Calculated properties

A (10-10) slab of Y₃RuGa₃Ge₂ (No. 189) (film thickness 6.0 Å) was studied in MS-PBEl (remark: doubtful: it includes the strain energy of another functional's geometry), where its surface energy per unit area equals 1.2 J/m2.
Within TM, Se incorporated on the Br sublattice (Se(Br)) in zinc-blende lithium bromide (site fraction 1/27) is found to have a cell spin magnetic moment of 1 Bohr magnetons and a maximum atom-resolved spin moment of 0.473 Bohr magnetons.
The (11-20) surface of LuTeH (P-6m2) (7.7 Å film) was studied in HSE06, where its IP equals 5.4 eV.
C substituting for N (site 1 of 2) in Sc2Hf3NbN6 (C2/m) (1 in 18) was studied in PBEsol, where its DOS within ~0.4 eV of E_F equals 0.260 states/eV per atom.
A (010)-oriented slab of HfIn₂ (thickness: approx. 14 Å) was studied in SCAN+rVV10, where its workfunction equals 4.0 eV.
Within SevenNet-0 (machine-learned potential), K₂LiRhF₆ (No. 225) is found to have a bulk modulus B_0 of 49 GPa.
A (010) slab of ordered In₀.₈Ga₀.₂P₀.₈As₀.₂ (No. 44) (film thickness 8.2 Å) was studied in HISS, where its calculated bandgap energy equals 2.0 eV.
Within r2SCAN+SOC, CrFe₂Al (No. 123) is found to have a DOS within ~0.2 eV of E_F of 0.535 states/eV per atom, a maximum atom-resolved spin moment of 1.422 Bohr magnetons and a largest orbital moment magnitude on any atom of 0.009 Bohr magnetons.
Within rev-vdW-DF2, CaPd₁₂Sn₃ (No. 123) is found to have a DOS within ~0.4 eV of E_F of 0.561 states/eV per atom.
The (110) surface of TiCoAl (Cmcm) (10.9 Å film) was studied in MS-PBEl, where its DOS within ~0.2 eV of E_F equals 0.853 states/eV per atom.
Within MACE-MPA-0 (machine-learned potential), a neutral Zn-on-Sr antisite (3-fold site) in Sr2ZnAsBi (P21/m) (30-atom cell, from the pure elements) is found to have a formation energy of 2.2 eV.
ordered Cu₂SiTe₁.₅Se₁.₅ (No. 1) was studied in HSE06, where its calculated bandgap energy equals 1.2 eV.
Ta₁₅W (No. 221) was studied in HSEsol, where its DOS within ~0.4 eV of E_F equals 1.017 states/eV per atom.
Within HSE06+D3(BJ), neutral interstitial Cd (Cdᵢ) in CdHg₂S₂Se (No. 5) (pure-element reservoirs, 24-atom supercell) (remark: doubtful: it includes the strain energy of another functional's geometry) is found to have a formation energy of 1.3 eV.
The (010) surface of Rb2SrSn2Se4 (C2/m) (4.2 Å film) was studied in r2SCAN+D3(BJ)-ATM, where its IP equals 4.6 eV.
SrCa2Zn8Ga (R-3m) was studied in PBEsol, where its formation energy from the elements equals -0.3 eV per atom.
NbMo₃Co₄Si₄ (No. 6) was studied in PBEsol, where its DOS within ~0.4 eV of E_F equals 0.711 states/eV per atom and its ΔE_mix vs. Pnma NbCoSi and Pnma MoCoSi equals -4.178 meV/atom.
Sr substituting for Lu in scheelite-type LuVO4 (I41/a) (1 in 4) was studied in r2SCAN+D3(BJ), where its substitution energy E_sub equals 4.3 eV.
Sn incorporated on the Ta sublattice (Sn(Ta)) (7-fold site) in Ta₃B₄ (No. 71) (site fraction 1/15) was studied in vdW-DF3-opt1 (remark: doubtful: it includes the strain energy of another functional's geometry), where its substitution energy E_sub equals 5.2 eV.
Within r²SCAN, a (110) slab of Sr₄O₃F₂ (No. 12) (film thickness 10.2 Å) is found to have a calculated bandgap energy of 2.5 eV.
KHfO3 (C2/c) was studied in r²SCAN, where its separation of the closest pair of atoms equals 1.528 Å.
Within PBEsol, Au incorporated on the Ge sublattice (Au(Ge)) (site 2 of 3) in wollastonite-type calcium metagermanate (site fraction 1/6) (remark: doubtful: two programs disagree under PBEsol) is found to have a substitution energy E_sub of 7.0 eV.
Within PBEsol, Sb incorporated on the As sublattice (Sb(As)) (8-fold site) in ordered TaAs₁.₅P₀.₅ (No. 12) (site fraction 1/18) is found to have a substitution energy E_sub of 0.9 eV.
Within LDA, the (010) surface of Au6Sn3Bi (Cmc21) (10.8 Å film) (remark: doubtful) is found to have a DOS within ~0.2 eV of E_F of 0.274 states/eV per atom.